{"compound": "Si0.5Ge0.5 biaxially strained to match the underlying Si(001) substrate", "system": "Ge atom (bonded to 3 Si at 2.42 to 2.49 Å; 2.0 Å from the defect's centre; 0.8 Å into the Si0.5Ge0.5 from the interface) at a Si vacancy (charge -1; spin moment 1 μB; 2.1 Å into the Si0.5Ge0.5 from the interface) in a stack", "method": "PBEsol ΔSCF on HSE06 geometries", "remark": "atoms' shifts narrowly missed their lab check; one small model of the interface", "initial-state contribution to the Ge 2p core-level shift relative to the mean line position inside defect-free Si0.5Ge0.5 [eV]": -0.61, "total Ge 2p BE shift minus its initial-state part (ref. mean line inside defect-free Si0.5Ge0.5) [eV]": -0.18}